DFT results

C<sub>18</sub>H<sub>18</sub>SiSn (P-1) by r²SCAN+rVV10 shifted to the HSE06 gap → refractive index at 589 nm (at 45° from b) 1.78, refractive index at 589 nm (at 27° from a) 1.85, refractive index at 589 nm (another way at 45° from b) 1.93
Ti2CoIrAs2 (Pm) by r²SCAN shifted to the HSE06 gap → refractive index at 589 nm (at 3° from c) 5.07, refractive index at 589 nm (along b) 5.08, refractive index at 589 nm (nearly perpendicular to the bc plane) 5.09
CaSiP<sub>2</sub> (C2/c) by r²SCAN shifted to the HSE06 gap → refractive index at 589 nm (perpendicular to the ab plane) 3.23, refractive index at 589 nm (along b) 3.28, refractive index at 589 nm (along a) 3.29
CsPuCl<sub>4</sub> (P2<sub>1</sub>/c) by r²SCAN+rVV10 shifted to the HSE06 gap → refractive index at 589 nm (perpendicular to the ab plane) 1.68, refractive index at 589 nm (along b) 1.71, refractive index at 589 nm (along a) 1.72
Ni(VO)2(PO4)2 (P21/c) by r²SCAN+U shifted to the HSE06 gap → refractive index at 589 nm (at 13° from a) 1.87, refractive index at 589 nm (along b) 1.87, refractive index at 589 nm (at 17° from c) 2.11
Sr5Ca3Mn7TiO24 (Cm) by r²SCAN+U shifted to the HSE06 gap → refractive index at 589 nm (along b) 2.88, refractive index at 589 nm (at 16° from c) 2.91, refractive index at 589 nm (at 16° from a) 2.91
BaCu<sub>2</sub>F<sub>8</sub> (C2) by r²SCAN shifted to the HSE06 gap → refractive index at 589 nm (along a) 1.75, refractive index at 589 nm (along b) 1.77, refractive index at 589 nm (perpendicular to the ab plane) 1.92
Li<sub>2</sub>CuFeO<sub>4</sub> (P2/m) by r²SCAN+U shifted to the HSE06 gap → refractive index at 589 nm (perpendicular to the ab plane) 2.53, refractive index at 589 nm (along b) 2.79, refractive index at 589 nm (along a) 2.91
Cs2Hg3Sn2S8 (P-1) by r²SCAN+rVV10 shifted to the HSE06 gap → refractive index at 589 nm (at 34° from c) 2.38, refractive index at 589 nm (at 43° from a) 2.45, refractive index at 589 nm (at 44° from b) 2.52
MnTi(BO<sub>3</sub>)<sub>2</sub> (R-3) by r²SCAN+U shifted to the HSE06 gap → refractive index at 589 nm (across c) 2.12, refractive index at 589 nm (along c) 2.06
InTa4Te6Se2 (Imm2) by r²SCAN+rVV10 shifted to the HSE06 gap → refractive index at 589 nm (along a) 3.48, refractive index at 589 nm (along b) 3.09, refractive index at 589 nm (along c) 3.63
Ag6SeS2 (C2/m) by r²SCAN shifted to the HSE06 gap → refractive index at 589 nm (along b) 2.83, refractive index at 589 nm (perpendicular to the bc plane) 3.56, refractive index at 589 nm (along c) 3.76
C8H8Ag2N6O11Zn (P-1) by r²SCAN+rVV10 shifted to the HSE06 gap → refractive index at 589 nm (at 38° from a) 1.70, refractive index at 589 nm (at 45° from b) 1.76, refractive index at 589 nm (at 47° from c) 1.93
monoclinic chromium triiodide by r²SCAN+U+rVV10 shifted to the HSE06 gap → refractive index at 589 nm (nearly perpendicular to the ab plane) 3.06, refractive index at 589 nm (at 3° from a) 3.44, refractive index at 589 nm (along b) 3.54
CdSnBrCl<sub>3</sub> (Cmcm) by r²SCAN+rVV10 shifted to the HSE06 gap → refractive index at 589 nm (along a) 2.16, refractive index at 589 nm (along b) 2.11, refractive index at 589 nm (along c) 2.28
K<sub>2</sub>SnI<sub>4</sub> (Cmmm) by r²SCAN+rVV10 shifted to the HSE06 gap → refractive index at 589 nm (along a) 2.09, refractive index at 589 nm (along b) 2.12, refractive index at 589 nm (along c) 2.18
Ba<sub>3</sub>SrTa<sub>2</sub>O<sub>9</sub> (P6<sub>3</sub>/mmc) by r²SCAN shifted to the HSE06 gap → refractive index at 589 nm (across c) 1.97, refractive index at 589 nm (along c) 1.92
SrBi<sub>2</sub>HfO<sub>6</sub> (R3) by r²SCAN shifted to the HSE06 gap + spin-orbit coupling → refractive index at 589 nm (across c) 2.40, refractive index at 589 nm (along c) 2.32
RbCuPu<sub>2</sub>S<sub>4</sub> (Cmcm) by r²SCAN shifted to the HSE06 gap → refractive index at 589 nm (along a) 3.10, refractive index at 589 nm (along b) 2.50, refractive index at 589 nm (along c) 2.76
MgOsF<sub>6</sub> (R-3) by r²SCAN shifted to the HSE06 gap → refractive index at 589 nm (across c) 1.60, refractive index at 589 nm (along c) 1.62
CaCu<sub>2</sub>V<sub>2</sub>O<sub>8</sub> (P2<sub>1</sub>/c) by r²SCAN shifted to the HSE06 gap → refractive index at 589 nm (perpendicular to the ab plane) 2.01, refractive index at 589 nm (along b) 2.15, refractive index at 589 nm (along a) 2.16
Ba<sub>4</sub>HfRu<sub>3</sub>O<sub>12</sub> (R-3m) by r²SCAN shifted to the HSE06 gap → refractive index at 589 nm (across c) 2.00, refractive index at 589 nm (along c) 2.09
KTiCl4 (C2/c) by r²SCAN+U+rVV10 shifted to the HSE06 gap → refractive index at 589 nm (at 49° from c) 1.66, refractive index at 589 nm (along b) 1.72, refractive index at 589 nm (at 27° from a) 1.72
Li2PbNiO4 (Imma) by r²SCAN+U shifted to the HSE06 gap → refractive index at 589 nm (along a) 2.11, refractive index at 589 nm (along b) 2.12, refractive index at 589 nm (along c) 2.20